formula  symmetry  method  result
intermetallic Mg3HfPt2  Pmc2_1  DFT (r2SCAN)  closest Mg–Pt contact distance 2.61 Å; closest Hf–Pt contact distance 2.69 Å
La3PaS7  Cmcm  r²SCAN+rVV10  closest Pa–S contact distance 2.61 Å; closest La–S contact distance 2.82 Å
La2Ce2C2Br5  C2/m  r²SCAN+rVV10  nearest-neighbour C–C distance 1.42 Å; closest La–C contact distance 2.33 Å; closest Ce–C contact distance 2.66 Å; closest Ce–Br contact distance 3.04 Å
La3RhCu2In3  P-62m  DFT (r2SCAN)  closest Rh–In contact distance 2.85 Å; closest Cu–In contact distance 2.88 Å; closest La–Rh contact distance 3.05 Å
CoAl2O4 spinel  -  r²SCAN+U  closest Al–O contact distance 1.92 Å; closest Co–O contact distance 1.96 Å
La2IrZn3  Cm  DFT (r2SCAN)  nearest-neighbour Zn–Zn distance 2.59 Å; closest Ir–Zn contact distance 2.62 Å; closest La–Ir contact distance 2.93 Å; closest La–Zn contact distance 3.05 Å
intermetallic Ti2ZnAl  P4/mmm  DFT (r2SCAN)  closest Ti–Zn contact distance 2.78 Å; nearest-neighbour Al–Al distance 2.80 Å
Na2MgGeBr6  R3  r²SCAN+rVV10  closest Mg–Br contact distance 2.63 Å; closest Ge–Br contact distance 2.73 Å; closest Na–Br contact distance 2.86 Å
C10H20Cl3NbO2  P-1  r²SCAN+rVV10  closest H–C contact distance 1.09 Å; nearest-neighbour C–C distance 1.31 Å; closest C–O contact distance 1.44 Å; closest Nb–C contact distance 2.06 Å; closest Nb–Cl contact distance 2.40 Å
Cs2Se3S2  C2/m  r²SCAN+rVV10  closest Se–S contact distance 2.19 Å; closest Cs–Se contact distance 3.58 Å
Ba4ZnNb3O12  Im-3m  DFT (r2SCAN)  closest Nb–O contact distance 1.96 Å; closest Zn–O contact distance 2.14 Å; closest Ba–O contact distance 2.90 Å
intermetallic MnNiCu14  Amm2  DFT (r2SCAN)  nearest-neighbour Cu–Cu distance 2.50 Å; closest Mn–Ni contact distance 2.52 Å; closest Ni–Cu contact distance 2.52 Å
CsNa2Cu3As2 (cesium sodium copper arsenide)  R-3m  DFT (r2SCAN)  closest Cu–As contact distance 2.36 Å; closest Na–As contact distance 3.04 Å; closest Cs–As contact distance 3.77 Å
HfSiAs  P4/nmm  DFT (r2SCAN)  nearest-neighbour Si–Si distance 2.54 Å; closest Hf–As contact distance 2.72 Å
Ca2Pt4P3 (calcium platinum phosphide)  I-4m2  DFT (r2SCAN)  closest Pt–P contact distance 2.28 Å; closest Ca–P contact distance 3.08 Å
C24H32CdN4O14S2  P-1  r²SCAN+rVV10  closest O–S contact distance 1.46 Å; closest Cd–O contact distance 2.29 Å
KMnP4O12  C2/m  r²SCAN+U  closest P–O contact distance 1.46 Å; closest Mn–O contact distance 1.90 Å; closest K–O contact distance 2.74 Å
BiCdSe2Br  Pnma  r²SCAN+rVV10  closest Cd–Se contact distance 2.71 Å; closest Bi–Se contact distance 2.73 Å; closest Cd–Br contact distance 2.79 Å
DyErO2Br2  P4mm  r²SCAN+rVV10  closest Er–O contact distance 2.19 Å; closest Dy–O contact distance 2.22 Å; closest Dy–Br contact distance 3.13 Å; closest Er–Br contact distance 3.14 Å
KMnCrSe3 (potassium manganese chromium selenide)  P2_1/m  DFT (r2SCAN)  closest Mn–Se contact distance 2.42 Å; closest Cr–Se contact distance 2.51 Å; closest K–Se contact distance 3.29 Å
Rb3Ce2AcS6  C2/m  r²SCAN+rVV10  closest Ce–S contact distance 2.89 Å; closest Ac–S contact distance 2.99 Å; closest Rb–S contact distance 3.31 Å
intermetallic SrZnAl  Cmce  DFT (r2SCAN)  closest Zn–Al contact distance 2.64 Å; nearest-neighbour Zn–Zn distance 2.64 Å; closest Sr–Zn contact distance 3.40 Å
C18H10Cl2N2O  P-1  r²SCAN+rVV10  closest C–H contact distance 1.08 Å; closest C–N contact distance 1.15 Å; closest C–O contact distance 1.22 Å; nearest-neighbour C–C distance 1.38 Å; closest C–Cl contact distance 1.72 Å
NaNdP4O12  P2_1/c  DFT (r2SCAN)  closest P–O contact distance 1.48 Å; closest Na–O contact distance 2.37 Å; closest Nd–O contact distance 2.40 Å
intermetallic Sc4Ru5In  P4/mmm  DFT (r2SCAN)  closest Sc–Ru contact distance 2.75 Å; closest Ru–In contact distance 2.77 Å
Ba4Pd3Ge  Pmm2  DFT (r2SCAN)  closest Pd–Ge contact distance 2.58 Å; nearest-neighbour Pd–Pd distance 2.79 Å; closest Ba–Pd contact distance 3.16 Å; closest Ba–Ge contact distance 3.22 Å
K2IrCuH6 (potassium iridium copper hydride)  P-3m1  DFT (r2SCAN)  closest Ir–H contact distance 1.69 Å; closest Cu–H contact distance 1.99 Å; closest K–H contact distance 2.86 Å
BaAu2VSe4 (barium gold vanadium selenide)  I222  r²SCAN+rVV10  closest V–Se contact distance 2.36 Å; closest Au–Se contact distance 2.46 Å; closest Ba–Se contact distance 3.36 Å
Ba2Cu3O4I2  I4/mmm  DFT (r2SCAN)  closest Cu–O contact distance 1.93 Å; closest Ba–O contact distance 2.78 Å; closest Ba–I contact distance 3.48 Å
ZrMn4P2 (zirconium manganese phosphide)  P4_2/mnm  DFT (r2SCAN)  closest Mn–P contact distance 2.31 Å; closest Zr–P contact distance 2.80 Å
La2Cu4Ga3Ge (lanthanum copper gallium germanide)  P-4m2  DFT (r2SCAN)  closest Cu–Ga contact distance 2.47 Å; closest Cu–Ge contact distance 2.49 Å; closest La–Cu contact distance 3.27 Å
BiFe(SeO3)3  P212121  r²SCAN+U  closest Se–O contact distance 1.69 Å; closest Fe–O contact distance 1.98 Å; closest Bi–O contact distance 2.21 Å